DFT results

r²SCAN run on HfFeNiAl [F-43m] finished: reflectance at a wavelength of 450 nm = 40 %, reflectance at a wavelength of 550 nm = 45 %, reflectance at a wavelength of 633 nm = 50 %, reflectance at a wavelength of 650 nm = 50 %
r²SCAN run on ScRh6SiAs3 [P-6m2] finished: reflectance at a wavelength of 450 nm = 50 %, reflectance at a wavelength of 550 nm = 50 %, reflectance at a wavelength of 633 nm = 51 %, reflectance at a wavelength of 650 nm = 51 %